We ran DFT (PBEsol) on Co_Fe (4-fold site) in tetragonal Fe₃O₄ in I4₁/amd (on 1 of 12 sublattice sites) and found that its DOS within ~0.4 eV of E_F is 0.617 states/eV per atom, its spin polarisation of the electronic states near the Fermi level is -41.98 %, its total magnetic moment per cell is 16.26 μB and its maximum atom-resolved spin moment is 3.417 μB.

When In_Si in tetragonal LaMnSi in P4/nmm (In doping level: 12.5%) is calculated with WC, the DOS within ~0.4 eV of E_F is 0.928 states/eV per atom, the spin polarisation of the electronic states near the Fermi level is -42.34 %, the total magnetic moment per cell is 14.8 μB and the maximum atom-resolved spin moment is 2.196 μB.

We ran MACE-MPA-0 (machine-learned potential) on the (0001) surface of hexagonal Gd2O3 in P-3m1 (11.9 Å film) and found that its specific surface energy is 0.79 J m-2.

When the (11-20) surface of wurtzite GaAs in P63mc (8.0 Å film) is calculated with HSE06@PBE, the computed bandgap is 1.99 eV. Experiment gives bulk GaAs (phase not stated) a band gap of 1.4 eV (cesiated surface).

When orthorhombic NbW₂MoSe₈ in Pmm2 is calculated with GFN1-xTB (tight binding), the DOS within ~0.4 eV of E_F is 0.306 states/eV per atom.

When a two-dimensional (2D) nanosheet of GeBi₂Te₄ is calculated with DFT (PBE), the computed largest energy gap near the Fermi level is 0.967 eV and the computed energy gap between occupied and unoccupied states is 0.967 eV.

When Cd_Ga (site 2 of 3) in orthorhombic Ga₄AlB₃N₈ in Pmm2 (on 1 of 8 sublattice sites) is calculated with DFT (PBEsol), the computed largest energy gap near the Fermi level is 2.141 eV and the computed energy gap between occupied and unoccupied states is 0.000 eV.

We ran r²SCAN+rVV10 on a two-dimensional (2D) nanosheet of trigonal ZrSSe in P3m1 (5L) (remark: doubtful) and found that its E_vac − E_VBM is 6.14 eV.

When Br substituting for S (site 2 of 2) in AlPS4 in P222 (1 in 16) is calculated with PBE+D3, the total magnetic moment per cell is 1 μB and the maximum atom-resolved spin moment is 0.385 μB.

We ran rev-vdW-DF2 on a sheet of alpha-GeSe in Pnma (3 layers) and found that its mean NN distance is 2.562 Å, its thickness t measured between outermost atomic centres is 13.67 Å and its average spacing between neighboring layers is 5.542 Å.

When cubic TiCo(110) surface in Pm-3m (film thickness 10.4 Å) is calculated with DFT-LDA (remark: doubtful: it includes the strain energy of another functional's geometry), the specific surface energy is 2.06 J m-2.

When tetragonal IrMn(110) surface in P4/mmm (film thickness 3.7 Å) is calculated with DFT (PBE), the DOS within ~0.2 eV of E_F is 1.443 states/eV per atom and the spin polarisation of the electronic states near the Fermi level is 26.16 %.